- cubic Cu₃ZrSe₄ (space group P4̄3m, No. 215): r2SCAN meta-GGA plasma frequency 2.18 eV, rms Fermi velocity 2.04 ×10⁵ m/s, resistivity times mean free path 22.2 ×10⁻¹⁶ Ω m²
- tetragonal Y₄PtAg₃ (space group P4/mmm, No. 123): r2SCAN meta-GGA states at the Fermi level per eV per atom of its element (Y 4d) 0.78, states at the Fermi level per eV per atom of its element (Pt 5d) 0.22, states at the Fermi level per eV per atom of its element (Ag 4d) 0.064
- monoclinic LiCo₂O₄ (space group P2/m, No. 10): r2SCAN+U elastic constant (C11) 344 GPa, elastic constant (C12) 97.3 GPa, elastic constant (C13) 32.3 GPa, elastic constant (C22) 346 GPa, elastic constant (C23) 29.2 GPa, elastic constant (C33) 111 GPa
- tetragonal Hf₂FeCoIr₂Al₂ (space group P4̄m2, No. 115): r2SCAN meta-GGA calculated band gap 0.00 eV
- tetragonal SrPdSi₃ (space group I4mm, No. 107): r2SCAN meta-GGA colour CIELAB (L*) 73, colour CIELAB (a*) 2, colour CIELAB (b*) -3, colour CIELAB (C*) 4
- tetragonal CuZn₂AlTe₄ (space group I4̄2m, No. 121): r2SCAN+rVV10 bulk over shear modulus 2.12, longitudinal sound speed 4.05 km/s, transverse sound speed 2.18 km/s, mean sound speed 2.43 km/s, Debye temperature 240 K, minimum lattice thermal conductivity 0.51 W/(m K)
- orthorhombic LaGaOS₂ (space group Pbcm, No. 57): r2SCAN shifted to the HSE06 gap refractive index at long wavelengths 2.43, electronic permittivity 5.90, refractive index at 589 nm 2.54, birefringence at long wavelengths 0.135, birefringence at 589 nm 0.151, Abbe number 16
- Nd2Co15Ga2 (space group R-3m): r2SCAN meta-GGA (remark: metallic, and in good metals electrons carry most of the heat) bulk over shear modulus 2.88, longitudinal sound speed 5.07 km/s, transverse sound speed 2.47 km/s, mean sound speed 2.77 km/s, Debye temperature 349 K, minimum lattice thermal conductivity 1.0 W/(m K)
- tetragonal Ba₂PtBiN (space group P4/mmm, No. 123): r2SCAN+rVV10 resistivity times mean free path along worst axis 462 ×10⁻¹⁶ Ω m²
- Pt3CrTe8 (space group C2/m): r2SCAN+rVV10 elastic constant (C44) 46.6 GPa, elastic constant (C55) 24.4 GPa, elastic constant (C66) 23.0 GPa, elastic constant (C15) -0.7 GPa, elastic constant (C25) -15.3 GPa, elastic constant (C35) 13.1 GPa
- orthorhombic LaIrPtGa₅ (space group Imm2, No. 44): r2SCAN meta-GGA elastic constant (C44) 38.9 GPa, elastic constant (C55) 36.8 GPa, elastic constant (C66) 57.0 GPa
- monoclinic K₂Tl₂Te₂Se (space group C2/m, No. 12): r2SCAN+rVV10 permittivity at 633 nm (ε1) 3.7, permittivity at 633 nm (ε2) 3.5
- tetragonal Ti₂MnIr₂CuGa₂ (space group P4̄m2, No. 115): r2SCAN meta-GGA sizes of spin moments (with spin-orbit coupling, Mn) 3.45 μB
- monoclinic C₂H₆NiO₆ (space group P2₁/c, No. 14): r2SCAN+U+rVV10 shifted to the HSE06 gap onset of direct absorption at 1 per μm 6.04 eV, calculated onset above band gap 0.01 eV, onset of direct absorption at 10 per μm 6.71 eV, direct absorption at 589 nm 0.00 per μm, efficiency of an ideal solar cell 0.5 μm thick by direct absorption 0.0 %
- orthorhombic Tl₂GeO₃ (space group Cmc2₁, No. 36): r2SCAN+rVV10 hole density of states mass 3.1 m_e, effective density of valence states at 300 K 1.3e+20 per cm³, distance to the next valence band 0.00 eV
- cubic Ti₄Cu₂N (space group Fd3̄m, No. 227): r2SCAN meta-GGA quadrupole coupling size (N) 0.146 MHz, highest NQR line (N) 0.110 MHz